{"formula": "AuCuSn₂", "sg": "No. 44", "xc": "DFT-PBEsol", "longest distance from Au to its first shell of neighbours [Å]": 2.915}